First-principles data

crystal  space group  case  method  remark  γ_surf [J m⁻²]  experimental value
InGaAsSb  P3m1  (11-20) surface, 8.6 Å film  DFT-PBEsol  -  0.31  -
(0001)-oriented β-tritin tetranitride surface  P6_3/m, hexagonal  6.9 Å film  DFT-r2SCAN  -  1.78  -
(11-20)-oriented CdZnO2 surface  R3m, rhombohedral  5.1 Å film  DFT-PBE  -  0.67  -
w-BN  P63mc  (10-10) surface, 6.6 Å film  vdW-DF2  doubtful: it includes the strain energy of another functional's geometry  -0.89  -
(100)-oriented KLaTi2O6 surface  I-42m, tetragonal  8.3 Å film  DFT (LDA)  doubtful: it includes the strain energy of another functional's geometry  1.21  -
(001)-oriented FeNi4 surface  Immm, orthorhombic  6.1 Å film  vdW-DF-cx  doubtful: it includes the strain energy of another functional's geometry  2.88  -
(001)-oriented platinum surface  -  15.6 Å film  EAM (force field)  -  1.65  Pt (Fm-3m): mean surface energy = 2.28 J/m² (polycrystal)
(11-20)-oriented GaAlN2 surface  R3m, rhombohedral  9.4 Å film  DFT-PBEsol  -  2.18  -
(11-20)-oriented wurtzite copper monochloride surface  P6_3mc, hexagonal  7.6 Å film  DFT-PBE  -  0.00  -
(11-20)-oriented Cd2HgZn2S5 surface  R3m, rhombohedral  6.0 Å film  PET-MAD-S 1.6 (machine-learned potential)  -  0.40  -
W5Mo  Cmmm  (010) surface, 8.9 Å film  optB88-vdW  doubtful: it includes the strain energy of another functional's geometry  3.35  -
(0001)-oriented hexagonal trisodium bismuthide surface  P6_3/mmc, hexagonal  9.6 Å film  SevenNet-l3i5 (machine-learned potential)  -  0.20  -